Computed values

Formula, System, Functional, Remark, Result
(2×1)-reconstructed Si(001) slab with the remaining surface sites capped by Cl atoms, "reaction Si3H8(g) → SiH(SiH3)2* + H* (dissociative adsorption) at the two atoms of one dimer (bare Si and bare Si), slab area 2.36 nm² per cell", transition-state theory on RPBE//r2SCAN+rVV10, r2SCAN+rVV10 missed its lab check on barriers, log10 of the number of barrier crossings per second per free site from the gas at 1 Torr and 400 °C -3.2; log10 of the number of barrier crossings per second per free site from the gas at 1 Torr and 600 °C -2.3; log10 of the number of barrier crossings per second per free site from the gas at 1 Torr and 800 °C -1.6; log10 of the number of barrier crossings per second per free site from the gas at 1 Torr and 1000 °C -1.2
amorphous SiO₂ with a surface OH density of 4.1 nm⁻², "etch step (*O)Si(OH)3 + HF(g) → *OH + SiF(OH)3(g) (HF breaking the last Si-O back bond; once the site has reacted with 2 H2O), reaction site: Si, initial bonds to O: 1.61, 1.61, 1.63 and 1.65 Å, bond broken: 1.63 Å, cell area: 1.45 nm²", transition-state theory on rev-vdW-DF2//r2SCAN+rVV10, "r2SCAN+rVV10 missed its lab check on barriers; one patch of a glass that a learned potential made; one site of one small amorphous model; the surface is metastable, as it has a lower form", decadic logarithm of the barrier-crossing frequency per vacant site in s⁻¹ from the gas at 1 Torr and 250 °C -6.3; decadic logarithm of the barrier-crossing frequency per vacant site in s⁻¹ from the gas at 1 Torr and 600 °C -2.9; log base 10 of the per-second reaction rate constant of the adsorbed species at 25 °C -13.4; log base 10 of the per-second reaction rate constant of the adsorbed species at 250 °C -2.6; log base 10 of the per-second reaction rate constant of the adsorbed species at 600 °C 3.1